Calculated properties

When Be-substituted rocksalt SrO (4 Be_Sr per 16-f.u. cell) (single quasirandom configuration, fully relaxed at zero pressure) is calculated with GGA-PBEsol (remark: not checked against measurements), the energy with respect to 0.75 rock-salt SrO + 0.25 wurtzite BeO is 262.7 meV per formula unit.